formula; space group; system; theory; result
Ti2ZrGeO8; Pm, no. 6; neutral Ge-on-Ti antisite defect (site 2 of 2), 24-atom simulation cell; PBE; "calculated width of the largest electronic gap close to EF 3.061 eV; calculated energy separation between the highest filled and lowest empty states 3.061 eV"
Bi2Se; P-3m1; (10-10) surface, 10.8 Å film; r²SCAN+D3(BJ)-ATM; work function φ 4.21 eV